chalcopyrite CuGaS2, N_S defect | r2SCAN with HSE06 band edges (remark: further charges may be stable) | emission bandwidth at 300 K for electron capture by a center of charge 0 0.22 eV
Ga8SbAs7 (space group #216), Sb_Ga defect, site 16e at 0.62 0.62 0.62 | r2SCAN with HSE06 band edges (remark: further charges may be stable) | emission bandwidth at 300 K for electron capture by a center of charge +2 0.23 eV
CaMgGe2O6 (space group C2/c), Mn on Mg's site | r2SCAN with HSE06 band edges | emission bandwidth at 300 K for hole capture by a center of charge 0 0.71 eV
wolframite-type InVO4 (space group P2/c), Co on In's site | r2SCAN with HSE06 band edges (remark: further charges may be stable) | emission bandwidth at 300 K for hole capture by a center of charge -1 0.48 eV
o-HfO2 (space group #29), W_Hf defect | HSE06 (remark: further charges may be stable) | emission bandwidth at 300 K for hole capture by a center of charge 0 0.66 eV
Cd2TeSe (space group #122), vanadium on the Cd site | r2SCAN+rVV10 with HSE06 band edges | emission bandwidth at 300 K for hole capture by a center of charge 0 0.30 eV
wurtzite ZnS (space group #186), S_i defect | r2SCAN with HSE06 band edges | emission bandwidth at 300 K for hole capture by a center of charge -2 0.55 eV
double perovskite Sr2YSbO6, Sr_Y defect | r2SCAN with HSE06 band edges | emission bandwidth at 300 K for electron capture by a center of charge 0 0.74 eV
AlSiSe3 (space group P-31m), As on Se's site | r2SCAN+rVV10 with HSE06 band edges | emission bandwidth at 300 K for electron capture by a center of charge 0 0.42 eV
BiCdS2Br (space group #12), Sn_Bi defect | r2SCAN with HSE06 band edges (remark: further charges may be stable) | emission bandwidth at 300 K for electron capture by a center of charge 0 0.44 eV
ZnMoTeO6 (space group #18), Te_Mo defect | r2SCAN+rVV10 with HSE06 band edges | emission bandwidth at 300 K for hole capture by a center of charge -2 0.46 eV
lithium titanium oxide (Li2Ti6O13) (space group #12), Vac_O defect, site 4i at 0.16 0 0.9 | r2SCAN with HSE06 band edges (remark: further charges may be stable) | emission bandwidth at 300 K for hole capture by a center of charge +1 0.69 eV
orthorhombic perovskite BaTiO3, Ba_i defect | HSE06 (remark: By its imaginary polar vibration the perfect crystal would distort at 0 K, and these numbers are for the undistorted form) | emission bandwidth at 300 K for hole capture by a center of charge +1 0.71 eV
ScAlO3 perovskite (space group Pnma), Zr on Sc's site | r2SCAN with HSE06 band edges (remark: further charges may be stable) | emission bandwidth at 300 K for hole capture by a center of charge 0 0.62 eV
4H-SiC, Ta_i defect | HSE06 | emission bandwidth at 300 K for hole capture by a center of charge +1 0.41 eV
BaLaAuSeS2 (space group #63), Vac_S defect | r2SCAN+rVV10 with HSE06 band edges (remark: further charges may be stable) | emission bandwidth at 300 K for electron capture by a center of charge +2 0.49 eV